{"compound": "tetragonal MgVCo4Ga2", "space_group": "P4/mmm", "system": "keeping the MgVRh4Ga2 lattice", "method": "PBEsol+DMFT", "maximum PM-phase persistent d-shell moment [μB]": 0.441, "largest instantaneous d-shell magnetic moment [μB]": 1.837, "effective mass enhancement": 1.880}
{"compound": "BaMn2Al2", "space_group": "I4/mmm", "method": "PBEsol+DMFT", "maximum PM-phase persistent d-shell moment [μB]": 3.366, "largest instantaneous d-shell magnetic moment [μB]": 3.541}
{"compound": "tetragonal BaPbHfNbO6", "space_group": "P4/nmm", "method": "PBEsol+DMFT", "maximum PM-phase persistent d-shell moment [μB]": 0.404, "largest instantaneous d-shell magnetic moment [μB]": 1.480, "effective mass enhancement": 1.409}
{"compound": "PtPdHgIn", "space_group": "Pmmm", "system": "at 12 GPa", "method": "PBEsol+DMFT", "maximum PM-phase persistent d-shell moment [μB]": 0.015, "largest instantaneous d-shell magnetic moment [μB]": 0.631, "effective mass enhancement": 1.007}
{"compound": "orthorhombic MnInSi", "space_group": "Pnma", "system": "keeping the MnAlSi lattice", "method": "PBEsol+DMFT", "maximum PM-phase persistent d-shell moment [μB]": 0.130, "largest instantaneous d-shell magnetic moment [μB]": 1.754}
{"compound": "Ti13Fe3", "space_group": "Amm2", "method": "PBEsol+DMFT", "remark": "doubtful: the cells may differ in a second way, such as a distortion that only some of them made, so their differences needn't come from the stated change", "maximum PM-phase persistent d-shell moment [μB]": 0.272, "effective mass enhancement": 1.225}
{"compound": "tetragonal Fe2Rh5Pt", "space_group": "I4/mmm", "system": "(001)-plane biaxial strain: +3%, cell clamped out of plane", "method": "PBEsol+DMFT", "maximum PM-phase persistent d-shell moment [μB]": 2.813, "largest instantaneous d-shell magnetic moment [μB]": 3.001}
{"compound": "tetragonal Hf5Mn4Co", "space_group": "P4/mmm", "system": "keeping the Hf5Ru4Co lattice", "method": "PBEsol+DMFT", "maximum PM-phase persistent d-shell moment [μB]": 1.003, "largest instantaneous d-shell magnetic moment [μB]": 2.151, "effective mass enhancement": 1.699}
{"compound": "tetragonal Ba2MnWO6", "space_group": "I4/mmm", "method": "PBEsol+DMFT", "remark": "not the ground state", "maximum PM-phase persistent d-shell moment [μB]": 4.777, "largest instantaneous d-shell magnetic moment [μB]": 4.799}
{"compound": "C14H12CoN2O10", "space_group": "P-1", "system": "at 2 GPa", "method": "PBEsol+DMFT", "maximum PM-phase persistent d-shell moment [μB]": 2.835, "largest instantaneous d-shell magnetic moment [μB]": 2.868}
{"compound": "tetragonal Cs2MnCl4", "space_group": "I4/mmm", "method": "PBEsol+DMFT", "remark": "not the ground state", "maximum PM-phase persistent d-shell moment [μB]": 4.872, "largest instantaneous d-shell magnetic moment [μB]": 4.885}
{"compound": "orthorhombic Ti3Co3IrAl", "space_group": "C222_1", "method": "PBEsol+DMFT", "maximum PM-phase persistent d-shell moment [μB]": 0.606, "largest instantaneous d-shell magnetic moment [μB]": 1.591, "effective mass enhancement": 1.840}
{"compound": "Mn3Fe4", "space_group": "I4/mmm", "method": "PBEsol+DMFT", "maximum PM-phase persistent d-shell moment [μB]": 1.683, "largest instantaneous d-shell magnetic moment [μB]": 2.551}
{"compound": "trigonal FePb2C6As6", "space_group": "P-31m", "method": "PBEsol+DMFT", "maximum PM-phase persistent d-shell moment [μB]": 0.352, "largest instantaneous d-shell magnetic moment [μB]": 1.609, "effective mass enhancement": 1.116}
{"compound": "wolframite-type MnMoO4", "space_group": "P2/c", "system": "-2.25% biaxial strain in the (001) plane", "method": "PBEsol+DMFT", "maximum PM-phase persistent d-shell moment [μB]": 4.716, "largest instantaneous d-shell magnetic moment [μB]": 4.748}
{"compound": "orthorhombic Ba2CuO3", "space_group": "Immm", "system": "+1.2% (001) biaxial strain", "method": "PBEsol+DMFT", "maximum PM-phase persistent d-shell moment [μB]": 0.045, "largest instantaneous d-shell magnetic moment [μB]": 0.675, "effective mass enhancement": 1.166}
{"compound": "monoclinic MgNiPt3S5O3", "space_group": "Cm", "method": "PBEsol+DMFT", "maximum PM-phase persistent d-shell moment [μB]": 1.702, "largest instantaneous d-shell magnetic moment [μB]": 1.798}
{"compound": "trigonal W2V2STe7", "space_group": "P3m1", "method": "PBEsol+DMFT", "maximum PM-phase persistent d-shell moment [μB]": 0.797, "largest instantaneous d-shell magnetic moment [μB]": 2.023, "effective mass enhancement": 1.750}
{"compound": "tetragonal CrRh2Pb", "space_group": "I4/mmm", "system": "keeping the CrRh2Sn lattice", "method": "PBEsol+DMFT", "maximum PM-phase persistent d-shell moment [μB]": 3.339, "largest instantaneous d-shell magnetic moment [μB]": 3.608}
{"compound": "B2 TiIr", "method": "PBEsol+DMFT", "maximum PM-phase persistent d-shell moment [μB]": 0.176, "largest instantaneous d-shell magnetic moment [μB]": 1.585, "effective mass enhancement": 1.113}
{"compound": "monoclinic MnRh2Ni6", "space_group": "C2/m", "method": "PBEsol+DMFT", "maximum PM-phase persistent d-shell moment [μB]": 3.111, "largest instantaneous d-shell magnetic moment [μB]": 3.398}
{"compound": "tetragonal Mn2Cu9Sb", "space_group": "P4/mmm", "method": "PBEsol+DMFT", "maximum PM-phase persistent d-shell moment [μB]": 3.589, "largest instantaneous d-shell magnetic moment [μB]": 3.706}
{"compound": "tetragonal Hf4MnGa", "space_group": "P4/mcc", "method": "PBEsol+DMFT", "maximum PM-phase persistent d-shell moment [μB]": 0.429, "largest instantaneous d-shell magnetic moment [μB]": 1.988, "effective mass enhancement": 1.133}
{"compound": "tetragonal BaVCoP2", "space_group": "I-4m2", "system": "keeping the SrVCoP2 lattice", "method": "PBEsol+DMFT", "maximum PM-phase persistent d-shell moment [μB]": 0.535, "largest instantaneous d-shell magnetic moment [μB]": 1.931, "effective mass enhancement": 1.489}
{"compound": "NbAu", "space_group": "P4/mmm", "method": "PBEsol+DMFT", "maximum PM-phase persistent d-shell moment [μB]": 0.163, "largest instantaneous d-shell magnetic moment [μB]": 1.763, "effective mass enhancement": 1.132}
{"compound": "HfFe2Al", "space_group": "Fm-3m", "system": "-1% uniaxial strain along [110]", "method": "PBEsol+DMFT", "maximum PM-phase persistent d-shell moment [μB]": 0.455, "largest instantaneous d-shell magnetic moment [μB]": 1.715, "effective mass enhancement": 1.555}
{"compound": "tetragonal ScFe2Ga4", "space_group": "I4/mmm", "method": "PBEsol+DMFT", "maximum PM-phase persistent d-shell moment [μB]": 1.294, "largest instantaneous d-shell magnetic moment [μB]": 2.086, "effective mass enhancement": 3.101}
{"compound": "tetragonal Fe6PtPdNi2", "space_group": "P4mm", "method": "PBEsol+DMFT", "maximum PM-phase persistent d-shell moment [μB]": 2.560, "largest instantaneous d-shell magnetic moment [μB]": 2.776}
{"compound": "hexagonal Mn4CuC2As", "space_group": "P-6m2", "system": "keeping the Mn4AuC2As lattice", "method": "PBEsol+DMFT", "maximum PM-phase persistent d-shell moment [μB]": 2.479, "largest instantaneous d-shell magnetic moment [μB]": 2.929}
{"compound": "B2 CoFe", "system": "+3% (110) biaxial strain", "method": "PBEsol+DMFT", "maximum PM-phase persistent d-shell moment [μB]": 2.376, "largest instantaneous d-shell magnetic moment [μB]": 2.657}
{"compound": "1T-NbSe2", "space_group": "P-3m1", "system": "uniaxial strain ∥ [1-100]: +2.4%, transverse dimensions constant", "method": "PBEsol+DMFT", "maximum PM-phase persistent d-shell moment [μB]": 0.176, "largest instantaneous d-shell magnetic moment [μB]": 1.708, "effective mass enhancement": 1.135}
{"compound": "cubic HfMnCoRh", "space_group": "F-43m", "method": "PBEsol+DMFT", "maximum PM-phase persistent d-shell moment [μB]": 3.835, "largest instantaneous d-shell magnetic moment [μB]": 3.948}